## K$_{3}$CrAs$_{2}$ (Ibam)
r²SCAN results
cell volume per atom: 31.5 Å3/atom

## BeTiN$_{2}$ (P3m1)
r2SCAN, on the structure from r2SCANh, of the electrons alone, at long wavelengths results
r2SCAN refractive index: 3.049
r2SCAN birefringence: 0.663